Task: estimate the RPBE on r2SCAN geometries result for dissolved Mn in TaSi2 (P6222) (rich limits set by the pure elements or spontaneous vacancies, ignoring other compounds) (remark: the same calculation in r2SCAN missed its lab check; this route is in doubt).
Answer: equilibrium E_a for Ta-vacancy-assisted diffusion from the ground-state site, Ta-rich 9.22 eV and equilibrium activation energy Q for diffusion via Ta vacancies in the Si-rich limit, measured from its lowest-energy site 6.90 eV

Task: estimate the r²SCAN result for aluminum impurity atoms dissolved in tantalum monocarbide (Fm-3m) (element-rich limits at μ_i = μ_i(pure element) or where a vacancy formation energy reaches zero, other compounds neglected) (remark: this method missed its lab check).
Answer: equilibrium E_a for Ta-vacancy-assisted diffusion from the ground-state site, Ta-rich 7.69 eV, equilibrium activation energy Q for diffusion via C vacancies in the Ta-rich limit, measured from its lowest-energy site 6.78 eV, equilibrium activation energy Q for diffusion via Ta vacancies in the C-rich limit, measured from its lowest-energy site 7.06 eV and equilibrium E_a for C-vacancy-assisted diffusion from the ground-state site, C-rich 8.67 eV

Task: estimate the r²SCAN result for cobalt impurity atoms dissolved in ditantalum carbide (P-3m1) (element-rich limits at μ_i = μ_i(pure element) or where a vacancy formation energy reaches zero, other compounds neglected) (remark: this method missed its lab check).
Answer: equilibrium E_a for Ta-vacancy-assisted diffusion from the ground-state site, Ta-rich 7.76 eV and equilibrium activation energy Q for diffusion via Ta vacancies in the C-rich limit, measured from its lowest-energy site 6.66 eV